crystal, symmetry, system, functional, remark, result, measured
AsP, P-3m1, at 6 GPa, vdW-DF-C09, -, V/N 19.0 A^3/atom, -
rhombohedral ordered Cd0.25Zn0.75Se0.75Te0.25, R3m, -, DFT (r2SCAN), -, crystal density 5.451 g/cm3; ⟨dNN⟩ 2.488 Å; lattice parameter along the a axis 4.164 Å; length of lattice vector c 40.96 Å; avg. NN distance at the Cd site (4 neighbors) 2.666 Å, -
rhombohedral Cd2MgSe5Sn2, R3m, -, PET-OMat-S (machine-learned potential), -, frequency of the lowest Γ-point optical mode (negative values denote imaginary frequencies) 26.28 cm^-1, -
trigonal Ba2F6Zn, P-3m1, "ε_[0001] = -1.5%, uniaxial", DFT-PBEsol, without LO-TO splitting, ω_max(Γ) 446 cm^-1, -
tetragonal Br5MoORb2, I4mm, -, DFT (r2SCAN), -, harmonic mean of the directional hole effective masses 2.155 m_0; maximum atom-resolved spin moment 0.478 μB, -
orthorhombic Ca2GaNiPt, Imm2, -, DFT (LDA), -, theoretical energy band gap 0.00 eV, -
monoclinic LaMg2Zn2, C2/m, -, DFT-PBEsol, without LO-TO splitting, ω_max(Γ) 244 cm^-1, -
Ca2Sn3O8, C2/m, -2% uniaxial strain along [010], DFT-PBEsol, -, strain energy per atom 3.044 meV atom⁻¹; uniaxial tensile stress (negative in compression) -3.550 GPa, -
tetragonal ordered Ga0.2Al0.8As, I-4m2, -, DFT-PBEsol, without LO-TO splitting, ω_max(Γ) 386 cm^-1, -
cubic CZnZr3, Pm-3m, -, r2SCAN-L, -, V/N 18.3 A^3/atom, -
hexagonal Ni3Ta4, P6/mmm, -, DFT-PBEsol, -, bulk modulus K 229 GPa, -
tetragonal CuPt2, I4/mmm, -, DFT (r2SCAN), -, frequency of the lowest Γ-point optical mode (negative values denote imaginary frequencies) 93.53 cm^-1; ab-plane electron-phonon resistivity at 300 K 9.966 μΩ·cm; c-axis resistivity due to electron-phonon scattering at 300 K 11.93 μΩ·cm; electron-phonon mass enhancement parameter λ 0.387; mean free path of electrons at 300 K 7.680 nm, -
cubic AlPdRhZr, F-43m, -, PET-MAD-S 1.6 (machine-learned potential), -, bulk modulus K 165 GPa, -
orthorhombic ordered Ba0.75Ca0.25O, Cmmm, -, SOGGA, -, frequency of the lowest Γ-point optical mode (negative values denote imaginary frequencies) -113.8 cm^-1; ε∞ (isotropic average) 4.320; polarization-averaged long-wavelength refractive index 2.079, -
cubic Pt3Rh, Pm-3m, -, HSE12, -, V/N 14.7 A^3/atom, -
tetragonal MoTa7, P4/mmm, -, PET-OMat-S (machine-learned potential), -, frequency of the lowest Γ-point optical mode (negative values denote imaginary frequencies) 84.58 cm^-1, -
hexagonal AgCaP, P63/mmc, -, r2SCANh, -, theoretical Eg (direct) 1.078 eV, -
orthorhombic ordered KNa0.5Li0.5Te0.25Se0.75, Fmm2, -, r2SCAN+D4, doubtful: it includes the strain energy of another functional's geometry, ΔE_mix vs. P-4m2 K2NaLiTe2 and P-4m2 K2NaLiSe2 9.806 meV atom⁻¹, -
Zn3Cd2S2Te3, Cm, -, Stillinger-Weber (force field), -, "G_Hill 28.29 GPa; polycrystalline Young's modulus (Hill) 73.99 GPa; max. Γ phonon freq. (computed cell) 414.6 cm^-1; ΔE_mix vs. Imm2 Cd5S2Te3 and Imm2 Zn5S2Te3 4.721 meV atom⁻¹; polycrystalline Poisson's ratio ν (Hill average) 0.308; speed of sound (longitudinal, polycrystalline) 4.349 km/s", -
rhombohedral VSe2 (vanadium(IV) selenide), R3m, P = 4 GPa, PBEsol+SOC, -, density of electronic states g(E) within roughly 0.2 eV on either side of the Fermi level 0.578 states/eV per atom; maximum atom-resolved spin moment 0.710 μB; magnitude of the largest atomic orbital magnetic moment 0.003 μB, -
LaFeF6, Fm-3m, "+1.6% biaxial strain in the (110) plane, other dimensions held", DFT (r2SCAN), -, theoretical energy band gap 2.81 eV, -
monoclinic Y2Zr2O7 (yttrium zirconate), C2/m, -, DFT-PBEsol, without LO-TO splitting, ω_max(Γ) 825 cm^-1, -
monoclinic ordered CsNa1.5Li0.5As0.5P0.5, Pm, -, WC, -, ΔEf -0.45 eV/atom, -
HfCrPt4, Pmmm, -, DFT (r2SCAN), not the ground state; doubtful, ΔEf -0.64 eV/atom, -
trigonal AcHgIO6, P312, "(0001) biaxial strain, ε = -3%", DFT (r2SCAN), -, V/N 15.3 A^3/atom, -
rhombohedral Li2RbSb, R-3m, -, DFT-PBEsol, without LO-TO splitting, ω_max(Γ) 387 cm^-1, -
monoclinic ordered Cd0.4Zn0.6O, Cm, "ε_[100] = +2.4%, uniaxial", r2SCAN+D4+SOC, -, theoretical Eg (direct) 0.473 eV, "Cd0.4Zn0.6O (alloy, wurtzite, P63mc): optical gap = 2.95 eV (direct, electrodeposited polycrystalline film, optical transmission)"
Ti3Ir2NiGa3, P-62m, -, hybrid DFT (HSE06), doubtful: it includes the strain energy of another functional's geometry, ΔEf -0.88 eV/atom, -
tetragonal InN6Sc2Y3, P4/mmm, -, r2SCAN+SOC, -, theoretical Eg (direct) 0.625 eV, -
MgSiAs2, Pna21, -, DFT (r2SCAN), -, static k value 10.7, -
trigonal Cl6CsPbTl, P312, -, DFT (LDA), doubtful: it relaxed to a cell whose proportions differ from the given one's by over 8%; without LO-TO splitting, ω_max(Γ) 246 cm^-1, -
rhombohedral Bi2CaZr, R-3m, "ε_[1-100] = +1.2%, uniaxial", DFT (r2SCAN), -, V/N 30.2 A^3/atom, -